{"compound": "AgCo2Ta", "space_group": "P4/mmm", "method": "DFT-PBE", "mean Fermi velocity [10⁵ m/s]": 4.100, "Drude plasma energy (mean over directions) [eV]": 2.586, "Drude plasma energy (in the basal plane) [eV]": 2.769, "Drude plasma energy (along c) [eV]": 2.174, "resistivity times mean free path, ρλ (mean over directions) [10⁻¹⁶ Ω m²]": 40.03, "resistivity times mean free path, ρλ (in the basal plane) [10⁻¹⁶ Ω m²]": 35.07}
{"compound": "Ag2KSbTe4", "space_group": "I-42m", "method": "PET-OMAD-S (machine-learned potential)", "remark": "doubtful: it relaxed to a cell whose proportions differ from the given one's by over 8%", "formation energy [eV/atom]": -0.15}
{"compound": "Ag3Cu3Sn2", "space_group": "Pmm2", "system": "biaxial ε∥ = +0.75%, (100) plane", "method": "DFT-r2SCAN", "theoretical band gap [eV]": 0.00}
{"compound": "Co6Ga2Mn3Sb", "space_group": "P-3m1", "method": "DFT-PBE", "lattice constant a [Å]": 4.109, "lattice constant c [Å]": 10.09, "density [g/cm³]": 8.770, "mean distance to the nearest neighbour [Å]": 2.469}
{"compound": "AlGa", "space_group": "P4/mmm", "system": "at 6 GPa", "method": "DFT (LDA)", "remark": "without LO-TO splitting", "highest zone-center phonon [cm-1]": 272}
{"compound": "ordered AlIn0.5Ga0.5O3", "space_group": "P-3m1", "system": "biaxial ε∥ = +1.6%, (0001) plane", "method": "DFT-PBE", "volume [Å³/atom]": 10.8}
{"compound": "MgScLuO4", "space_group": "I4mm", "method": "SevenNet-0 (machine-learned potential)", "lowest optical phonon at the zone centre (negative if imaginary) [cm⁻¹]": -246.7}
{"compound": "GaS", "system": "2D form", "method": "DFT-PBEsol", "mean distance to the nearest neighbour [Å]": 2.350, "height between the outermost atoms [Å]": 5.134, "lattice constant a [Å]": 3.588, "lattice constant b [Å]": 21.47, "mean distance from the S site to its 3 nearest neighbours [Å]": 2.355}
{"compound": "AgB2CoY", "space_group": "I-4m2", "method": "DFT-PBEsol", "volume [Å³/atom]": 12.3}
{"compound": "HfNb3O8", "space_group": "Immm", "method": "DFT-PBE", "density of states within about 0.4 eV of the Fermi level [states/eV per atom]": 0.555}
{"compound": "CsCu3S2", "space_group": "P-3m1", "system": "-1.5% axial strain in the [1-100] direction", "method": "r2SCAN+D3(BJ)", "remark": "doubtful", "electron effective mass [m_e]": 0.47}
{"compound": "ZnGeN2", "space_group": "P21/c", "method": "PBE+D3(BJ)", "remark": "doubtful: it includes the strain energy of another functional's geometry", "energy relative to the Pna21 structure [meV/atom]": 84.82}